hydroxylated m-ZrO2(-111) with 4.5 bridging OH/nm², reaction [C5H7O2]* + MoO2Cl2 → Cl* + [C5H7O2]MoO2Cl* at a full inhibitor layer of acetylacetone (enol) (bound by Hacac + OH* → C5H7O2* + H2O; 3.0 per nm²), 1.33 nm² cell / HSE06-D3(BJ)//r²SCAN+rVV10 (remark: not checked against measurements) / ΔE_rxn (separated reactants → adsorbed products): -0.64 eV
dissociation of Al(N(CH3)2)3I* into Al(N(CH3)2)3* and I* on Al-terminated θ-CuAl2(001) / optB88-vdW//rev-vdW-DF2 (remark: this method puts whole depositions too far uphill) / Δ_rE for separately adsorbed species: 0.16 eV
α-cristobalite SiO2(101) terminated by 4.9 non-geminal single silanol groups per nm², reaction O-Hf(NEt2)3* → O-Hf(NEt2)(NEtCHMe)* + HNEt2 (hydrogen transfer between ligands; following O-H* + Hf(NEt2)4 → O-Hf(NEt2)3* + HNEt2; the grafted Hf is bonded to one O and one OH of the surface), 1.63 nm² cell / r²SCAN+rVV10 (remark: not checked against measurements; other bonds change too) / reaction energy with products at infinite separation: 1.93 eV / ΔE_r to the adsorbed product state, prior to desorption: 0.80 eV / desorption energy of the gaseous product: 1.13 eV
the reaction CoCp(CO)2* + H* → Co(CO)2* + CpH* on Al/Co-terminated CoAl(110) / r²SCAN+rVV10//rev-vdW-DF2 (remark: this method puts whole depositions too far uphill; the program warned about an electronic state; the energy of spin polarization is rev-vdW-DF2's; the slab's lower magnetic state isn't used) / Δ_rE for separately adsorbed species: 0.09 eV
surface reaction Al(N(CH3)3)_ad → Al_ad + N(CH3)3_ad on the (111) facet of Rh / RPBE//rev-vdW-DF2 (remark: this method puts whole depositions too far uphill) / Δ_rE for separately adsorbed species: 0.90 eV
*SiH2N(C(CH3)(NCH3))(CH3) → *Me-amd + *SiH2 on CoSi2(111) (Si-term.), Me-amd: N,N'-dimethylacetamidinate / optB88-vdW//rev-vdW-DF2 (remark: not checked against measurements) / Δ_rE for separately adsorbed species: 0.35 eV
clean platinum (111) surface, reaction Hf(NMe2)4 → Hf(NMe2)3* + NMe2* (Hf(NMe2)4 = tetrakis(dimethylamido)hafnium) at a full inhibitor layer of aniline (bound by aniline → aniline*; 1.8 per nm²), 1.67 nm² cell / rev-vdW-DF2//r²SCAN+rVV10 (remark: not checked against measurements; other bonds change too; the inhibitors move aside, over an unknown barrier) / ΔE_rxn (separated reactants → adsorbed products): -0.44 eV
conversion of the ring species cyclo[CH2CHCHCHCHCHCHCH]* to cyclo[CCHCH2CHCHCHCHCH]* with release of H* onto Cu(111) / rev-vdW-DF2 (remark: not checked against measurements) / Δ_rE for separately adsorbed species: 0.83 eV